Calculated properties

formula	functional	interatomic distance from tin to the chlorine atom of the leaving ligand in the reactant [Å]	summed Wiberg-Mayer bond order to the departing ligand	relaxed stretching force constant of the bond being broken [N/m]	sum of Bader atomic charges over the leaving ligand in the reactant [e]	ΔE_elec for dissociation into unrelaxed fragments [kJ/mol]
gas-phase reaction SnMe3Cl → SnMe3 + Cl	PBE0-D3(BJ)	2.362	0.78	195	-0.64	429